First-principles data

We ran r²SCAN on DyPt2Si2 (space group No. 139) and found that its volumetric mass density is 11.88 g cm⁻³, its energy relative to competing phases is 72 meV atom⁻¹ and its density of states at the Fermi energy is 0.52 per eV per atom.

When Au3InBi (space group No. 164) is calculated with r2SCAN+rVV10, the volumetric mass density is 13.47 g cm⁻³, the energy relative to competing phases is 53 meV atom⁻¹, the energy of cohesion is 3.39 eV atom⁻¹ and the density of states at the Fermi energy is 0.36 per eV per atom.

When SrZrF6 (space group No. 166) is calculated with r²SCAN, the volumetric mass density is 4.29 g cm⁻³ and the energy of cohesion is 5.67 eV atom⁻¹.

When spinel Sn3N4 is calculated with r2SCAN+rVV10, the volumetric mass density is 7.47 g cm⁻³, the energy relative to competing phases is 9 meV atom⁻¹ and the energy of cohesion is 4.24 eV atom⁻¹. When it is measured, the density is 7.42 g/cm³ (γ, spinel).

When Rb3BN2 (space group I4/mmm) is calculated with r2SCAN+rVV10, the volumetric mass density is 3.71 g cm⁻³, the energy relative to competing phases is 53 meV atom⁻¹ and the energy of cohesion is 3.57 eV atom⁻¹.

When Na2LiBaH5 (space group I4/mcm) is calculated with r²SCAN, the volumetric mass density is 2.60 g cm⁻³ and the energy of cohesion is 2.36 eV atom⁻¹.

When YMgSi (space group I4/mmm) is calculated with r²SCAN, the volumetric mass density is 3.59 g cm⁻³, the energy of cohesion is 4.13 eV atom⁻¹ and the density of states at the Fermi energy is 0.343 per eV per atom.

We ran r²SCAN on La2O2(SO4) (space group No. 15) and found that its volumetric mass density is 5.44 g cm⁻³, its energy relative to competing phases is -121 meV atom⁻¹ and its energy of cohesion is 6.05 eV atom⁻¹. In the lab, it shows a density of 5.56 g/cm³ (directly measured density, not X-ray).

When Ta3SnB (space group No. 63) is calculated with r2SCAN+rVV10, the volumetric mass density is 13.95 g cm⁻³, the energy relative to competing phases is 136 meV atom⁻¹, the energy of cohesion is 7.24 eV atom⁻¹ and the density of states at the Fermi energy is 0.43 per eV per atom.

When CeIr2B2 (space group Fddd) is calculated with r²SCAN, the volumetric mass density is 12.05 g cm⁻³, the energy relative to competing phases is -35 meV atom⁻¹, the energy of cohesion is 6.95 eV atom⁻¹ and the density of states at the Fermi energy is 0.53 per eV per atom.

We ran vdW-DF3-opt2 on ArHgAs4O6 (space group No. 191) and found that its volumetric mass density is 3.74 g cm⁻³ and its energy relative to competing phases is 158 meV atom⁻¹.

We ran r²SCAN on Sc4HgSi4 (space group No. 59) and found that its volumetric mass density is 4.92 g cm⁻³, its energy of cohesion is 4.66 eV atom⁻¹ and its density of states at the Fermi energy is 0.445 per eV per atom.